Simulation summary

At the RPBE level, Ag at the Ni position (Ag(Ni)) in AlNi [Pm3̄m] (remark: not checked against measurements) shows a formation energy above that of the most favorable Ag site, at the Ni-rich extreme where the formation energy of a native defect falls to zero of 1.02 eV, a formation energy above that of the most favorable Ag site, at the Al-rich extreme where the formation energy of a native defect falls to zero of 0.00 eV and a formation energy relative to the most stable Ag site, at the midpoint of the chemical potential range of 0.12 eV.